Task: estimate the r²SCAN+U+rVV10 result for Cu2PuBr6 [P21/c].
Answer: Cu 3d electron count per atom (filled states) 9.8, barycentre of the filled part of the Cu 3d band referenced to the valence band edge Ev -1.65 eV, Pu 6d electron count per atom (filled states) 2.3, Pu 5f electron count per atom (filled states) 5.0, barycentre of the filled part of the Pu 5f band referenced to the valence band edge Ev -1.44 eV and Br 4p electron count per atom (filled states) 5.3

Task: estimate the r²SCAN+rVV10 result for Ruddlesden-Popper Ba3Zr2S7 [P42/mnm, #136].
Answer: Ba 5p electron count per atom (filled states) 6.0, barycentre of the filled part of the Ba 5p band referenced to the valence band edge Ev -12.16 eV, Zr 4d electron count per atom (filled states) 2.7, S 3p electron count per atom (filled states) 5.0 and barycentre of the filled part of the S 3p band referenced to the valence band edge Ev -1.86 eV

Task: estimate the r²SCAN+rVV10 result for tetragonal KAlTe2 [I4/mcm, #140].
Answer: K 3p electron count per atom (filled states) 6.0, barycentre of the filled part of the K 3p band referenced to the valence band edge Ev -13.84 eV, Al 3p electron count per atom (filled states) 1.8, Te 5s electron count per atom (filled states) 1.7, barycentre of the filled part of the Te 5s band referenced to the valence band edge Ev -10.30 eV and Te 5p electron count per atom (filled states) 4.7

Q: What does r2SCAN give for orthorhombic Ba2AgGeSi2 [Fmmm, #69]?
A: The Ba 5p electron count per atom (filled states) is 6.0, the centroid of the occupied Ba 5p PDOS (EF = 0) is -13.88 eV, the Ag 4d electron count per atom (filled states) is 9.8, the centroid of the occupied Ag 4d PDOS (EF = 0) is -5.39 eV, the Ge 4s electron count per atom (filled states) is 1.5 and the centroid of the occupied Ge 4s PDOS (EF = 0) is -8.74 eV.